{"formula": "Zn at the Mo(110)/TiN(111) coincidence interface with Ti-terminated TiN", "case": "area per solute 0.98 nm², supercell with 14:13 surface cells, rotation angle 0.8°, in-plane strains in TiN of 0.2% and -2.7%", "xc": "r²SCAN", "remark": "not checked against measurements; an idealized interface, with no sites tried inside the TiN", "free-surface segregation energy of a solute from a substitutional site in bulk Mo to the Mo fracture surface (negative if bound) [eV]": -1.01}
{"formula": "amorphous In-Ga oxide (In:Ga = 2:1)", "case": "In atom (bonded to 6 O at 2.12 to 2.32 Å), defect-free, quenched sample 3", "xc": "r²SCAN", "remark": "such values missed their lab check, which had only other elements; a learned potential made the glass", "QCC C_Q for In-115 [MHz]": -228, "quadrupole asymmetry parameter η": 0.29}